Crystal, Symmetry, Functional, Average DOS within approximately ±0.4 eV of the Fermi level [states/eV per atom]
In2AlNSb2, No. 156, PBE, 0.217